Simulation summary

| Compound | Space group | System | Theory | Remark | Energy of substitution [eV] |
|---|---|---|---|---|---|
| Li2CuP | P63/mmc | Cd substituting for Li, 1 in 16 | PET-OMAD-S (machine-learned potential) | - | 1.56 |
| theta-Al2O3 | - | cerium at the aluminum position (Ce_Al) (4-fold site), 1 in 12 | r2SCAN meta-GGA | doubtful: it includes the strain energy of another functional's geometry | 2.04 |
| In5GaP3As3 | P3m1 | Ge substituting for In (site 4 of 5), 1 in 20 | DFT-LDA | - | 0.98 |
| B20 CoSi | P213, cubic | copper at the cobalt position (Cu_Co), 1 in 16 | DFT (PBEsol) | - | 1.58 |
| ordered Si0.5Ge0.25Sn0.25 | R3m, rhombohedral | bismuth at the germanium position (Bi_Ge), 1 in 7 | DFT (PBEsol) | doubtful: it includes the strain energy of another functional's geometry | 1.27 |
| AgCu5Sn2 | Pmm2, orthorhombic | lithium at the silver position (Li_Ag), 1 in 4 | PET-MAD-S 1.6 (machine-learned potential) | - | -0.82 |
| ordered W0.5Mo0.5S2 | Pmma, orthorhombic | indium at the molybdenum position (In_Mo), 1 in 4 | optB88-vdW | doubtful: it includes the strain energy of another functional's geometry | 5.46 |
| SrTiO3 | P4/mbm | H substituting for O (site 2 of 2), 1 in 18 | SevenNet-l3i5 (machine-learned potential) | - | 4.12 |
| HfSnS4 | Imma, orthorhombic | chromium at the tin position (Cr_Sn), 1 in 4 | PET-OMat-S (machine-learned potential) | - | -0.45 |
| HfTa2C3 | P-3m1 | W substituting for Hf, 1 in 4 | DFT (PBE) | - | 2.46 |
| ordered CdSe0.75S0.25 | P-43m, cubic | aluminum at the cadmium position (Al_Cd), 1 in 16 | DFT (PBEsol) | doubtful | -0.05 |
| TiCuAl4 | Cmmm, orthorhombic | iron at the copper position (Fe_Cu), 1 in 4 | r2SCAN meta-GGA | doubtful: it includes the strain energy of another functional's geometry | -0.32 |
| Ge2Si | Cm, monoclinic | phosphorus at the silicon position (P_Si), 1 in 10 | PET-OMat-S (machine-learned potential) | - | 0.15 |
| Ga2Al2SbAs3 | C2, monoclinic | cadmium at the aluminum position (Cd_Al) (next to 4 As), 1 in 12 | r2SCAN meta-GGA | doubtful: it includes the strain energy of another functional's geometry | 1.10 |
| Si3As4 | P-43m, cubic | tin at the arsenic position (Sn_As), 1 in 16 | SCAN | doubtful: it includes the strain energy of another functional's geometry | 1.18 |
| cristobalite-type BPO4 | I-4, tetragonal | tin at the phosphorus position (Sn_P), 1 in 5 | PW91 | doubtful: it includes the strain energy of another functional's geometry | 5.73 |